Bi6Sb4SeS [C2/m] by HSE06 → calculated band gap 0.00 eV
NiPd6Co2 [Fmmm] by PBEsol → calculated band gap 0.00 eV
AlZn2Y2, (100) slab, about 10 Å thick (on the ordered crystal's own axes), with Gd for the outermost Y by HSE12s → calculated band gap 0.00 eV
Ga2InAs2Sb [Imm2], (100)-oriented surface, 6.3 Å film by LDA → calculated band gap 0.25 eV
Zr5Hf4Mg [P4/mmm] by LDA → calculated band gap 0.00 eV
YFeIrSi2 [I-4m2], (100) surface, 4.0 Å film by HSE06 → calculated band gap 0.00 eV
MgHg4Te5 [R3m], (010) surface, 6.9 Å film by PBEsol (remark: doubtful: the cell's symmetry or starting geometry may have kept it from a lower structure) → calculated band gap 0.98 eV
Co7Ni [Fm-3m] by PBEsol+DMFT → calculated band gap 0.00 eV
AuMn2C [R-3m] by PBEsol+DMFT → calculated band gap 0.00 eV
AsSeCl [P3m1], two-dimensional (2D) nanosheet, 2 layers by HSE06+D3(BJ) → calculated band gap 0.99 eV
GaZn2Ag [R3m] by HSE06 → calculated band gap 0.00 eV
SnHf2Se6 [P-31m], two-dimensional (2D) nanosheet, 3 layers by HSE12 → calculated band gap 1.00 eV
Hf4In2BN [P-3m1], (10-10) surface, 8.6 Å film by HSE06 → calculated band gap 0.00 eV
ThOI2 [R3m], sheet, 1 layer by LDA → calculated band gap 1.49 eV
cadmium telluride [Pnma], (001)-oriented surface, 11.5 Å film by HSE06 → calculated band gap 2.02 eV [measured: bulk CdTe (F-43m): band gap 1.4 eV (298 K, direct)]
Pd3Mo2, (001) slab, about 10 Å thick ({100} on the underlying cubic axes), with Ag for the outermost Pd by OFR2 → calculated band gap 0.00 eV